Simulation summary

crystal  symmetry  system  theory  remark  result
monoclinic ordered Ge0.5Si0.5O2  #4  -  DFT-PBE  -  calculated band gap 4.37 eV
SnPtSSe3  P3m1  Sb substituting for S, 1 in 4  rSCAN  doubtful: it includes the strain energy of another functional's geometry  substitution energy 1.57 eV
Ga6Te3SeS2  -  freestanding sheet  DFT-r2SCAN  doubtful  electron affinity 4.11 eV
trigonal Al3PAs2  #156  -  SevenNet-l3i5 (machine-learned potential)  -  formation energy -0.55 eV per atom
K2TaNbO6  R3m  -  DFT-PBE  -  formation energy -2.62 eV per atom
(100) orthorhombic Co3Pd surface  #44  3.9 Å thin film  DFT-PBE  doubtful: it includes the strain energy of another functional's geometry  surface energy 2.32 J/m²
(110) tetragonal Al2Pd3 surface  #139  4.4 Å thin film  PET-OMat-S (machine-learned potential)  -  surface energy 1.21 J/m²
δ-AuSn  P63/mmc  (10-10) surface, 3.8 Å film  PET-OMAD-S (machine-learned potential)  -  surface energy 0.55 J/m²